Computed values

Task: estimate the r2SCAN+U result for a (20-1)-oriented surface of monoclinic K2Co(HPO3)2·2H2O (space group C2/m, monoclinic) (terminated by K over O).
Answer: surface energy γ 0.37 J/m2

Task: estimate the r2SCAN with HSE06 band edges result for Sb on Mo's site in MoO3 (space group Pna21).
Answer: luminescence band width at 300 K for capture of an electron by the defect with charge 0 0.65 eV

Q: What does r2SCAN with HSE06 band edges give for the point defect V_{O} in monoclinic Zr3O3N2 (space group Cm, monoclinic) (lattice site 2a (0.9 0 0.55), growth environment most favourable for its incorporation) (remark: further charges may be stable)?
A: The defect formation energy at mid-gap is 1.05 eV.

Task: estimate the r2SCAN+rVV10 result for a (010)-oriented surface of orthorhombic In2Te2S (space group Imm2, orthorhombic) (terminated by InTe over S).
Answer: surface energy γ 0.54 J/m2

Q: What does r2SCAN meta-GGA give for the (010) surface of Ba3P14 (space group P21/c) (ending in half a plane of Ba over P)?
A: The surface energy γ is 0.40 J/m2.

Task: estimate the r2SCAN with HSE06 band edges result for the point defect Ni_{Mg} in tetragonal ordered CaMgGe0.5Si0.5 (space group P4mm, tetragonal).
Answer: acceptor ionization energy (0/−1) 0.07 eV, charge-state transition level (0/−1) under the CBM 0.43 eV, charge-state transition level (−1/−2) referenced to the VBM 0.36 eV and charge-state transition level (−1/−2) under the CBM 0.14 eV

Task: estimate the r2SCAN+U result for the neutral point defect v_{Sn} in monoclinic SnVO2 (space group C2/m, monoclinic) (Sn-rich conditions).
Answer: formation energy -0.42 eV

Task: estimate the r2SCAN with HSE06 band edges result for the point defect Sr_{Ag} in cubic Ag2O (remark: further charges may be stable).
Answer: charge-state transition level (+1/0) referenced to the VBM 0.99 eV and donor ionization energy (+1/0) 0.15 eV

Q: What does HSE06 hybrid DFT give for the point defect Li_{Cd} in monoclinic Ag2CdSiSe2S2 (space group C2, monoclinic)?
A: The acceptor ionization energy (0/−1) is 0.15 eV and the charge-state transition level (0/−1) under the CBM is 1.57 eV.

Q: What does r2SCAN meta-GGA give for a (100)-oriented surface of monoclinic Ta12O29 (space group C2/m, monoclinic) (terminated by a half layer of O over Ta, O (out of TaO), a half layer of O, Ta (out of TaO), O, O, a half layer of O and Ta)?
A: The WF is 3.05 eV.

Q: What does r2SCAN+rVV10 give for monoclinic MnZrS4 (space group P2/m, monoclinic)?
A: The calculated monolayer band gap is 0.54 eV and the calculated minimum direct band gap of the monolayer is 0.86 eV.

Task: estimate the r2SCAN meta-GGA result for a neutral Zn vacancy in alpha-ZnP2O6 (space group C2/c) (Zn-rich).
Answer: unrelaxed defect formation energy 8.70 eV and ΔM_tot 2 μ_B

Q: What does HSE06 hybrid DFT give for a (001)-oriented surface of monoclinic CoP2 (space group P21/c, monoclinic) (terminated by P over P and Co, from the bulk band edges)?
A: The ionization energy is 5.58 eV.

Q: What does r2SCAN with HSE06 band edges give for O vacancy in ZnMo2O7 (space group P21) (site 2a at 0.25 0.79 0.41) (remark: From another starting structure this defect rearranged the whole cell, so a lower form exists, its energies are upper limits, and its levels may be wrong)?
A: The 0–0 transition energy for hole capture starting from charge state +1 is 2.86 eV, the Franck–Condon shift for hole capture at charge +1 is 1.11 eV, the average phonon energy ⟨ħω⟩ for hole trapping at a defect of charge +1 is 82 meV, the lower bound on the HR factor for hole capture at charge +1 is 13.5, the ΔEb (classical, nonradiative hole capture, q = +1) is 0.70 eV and the PL peak position for radiative hole capture by the +1 charge state is 1.75 eV.

Task: estimate the r2SCAN with HSE06 band edges result for the point defect Sr_{Zn} in trigonal SrZn2As2 (space group P-3m1, trigonal) (in the growth limit that most favours this defect).
Answer: defect formation energy at mid-gap 1.78 eV

Task: estimate the r2SCAN meta-GGA result for a (11-20)-oriented surface of hexagonal Ba(BF4)3 (space group P63/m, hexagonal) (terminated by F over 2 F, a half layer of B, F, 2 F, BF2 and BF) (remark: The work function lies outside the usual range, so it may be wrong).
Answer: outward shift δz of outer F atoms with respect to mid-slab -1.20 Å